| formula | symmetry | case | functional | remark | result |
|---|---|---|---|---|---|
| 2H-TaSe₂ | - | Al_Ta, site fraction 1/8 | HSE06+D3(BJ) | doubtful: the cells may differ in a second way, such as a distortion that only some of them made, so their differences needn't come from the stated change | N(E) within ~0.4 eV of E_F 0.307 states/eV per atom |
| Ge₂Si | P-3m1, no. 164 | neutral Liᵢ, 24-atom supercell, Ge-rich conditions | r2SCAN meta-GGA | - | formation energy 0.41 eV |
| silver copper fluoride (AgCuF₃) | Pnma, no. 62 | (100) slab, 8.3 Å thick film | HISS | doubtful | valence band maximum below the vacuum level 8.14 eV |
| B2 W₀.₅Mo₀.₅ | - | neutral V_Mo, 32-site supercell | r2SCAN meta-GGA | - | mean radial displacement of the defect's first coordination shell (positive outward) -0.021 angstrom; displacement d_max of the most displaced host atom 0.027 angstrom |
| HfTi4Te10 | P-3m1 | neutral Te vacancy (site 5 of 5), 45-atom cell | HISS | - | N(E) within ~0.4 eV of E_F 0.344 states/eV per atom |
| BaCu3O4 | Pm-3n | - | DFT-LDA | - | N(E) within ~0.4 eV of E_F 0.666 states/eV per atom |
| scheelite-type BaMoO4 | I41/a | (001) surface, 12.6 Å film | HSE06 hybrid DFT | - | CBM depth below vacuum 2.37 eV |
| strontium copper oxide (Sr₂CuO₃) | Immm, no. 71 | Be_Cu, site fraction 1/5 | DFT (PBEsol) | doubtful: the average over energy may be far from the value at the Fermi level itself, and can even change the other way | N(E) within ~0.4 eV of E_F 0.131 states/eV per atom |
| ordered Cs₀.₅K₀.₅TlSe₂ | I422, no. 97 | - | HSE06 hybrid DFT | - | heat of formation -0.74 eV/atom |
| PuAl₂ intermetallic | Fd-3m, no. 227 | neutral V_Al, 24-site supercell | DFT (PBEsol) | doubtful: the cell, or its vacuum, may be too small for this result | mean radial displacement of the defect's first coordination shell (positive outward) -0.535 angstrom; displacement d_max of the most displaced host atom 0.680 angstrom |
| hafnium tantalum niobium carbide (Hf₃Ta₂NbC₆) | P-1, no. 2 | neutral Cᵢ, 24-site supercell | OFR2 | - | N(E) within ~0.4 eV of E_F 0.246 states/eV per atom |
| yttrium titanium nitride (Y₅TiN₆) | C2/m, no. 12 | (010) slab, 5.0 Å thick film | DFT-LDA | doubtful: it includes the strain energy of another functional's geometry | surface energy 2.61 J m⁻² |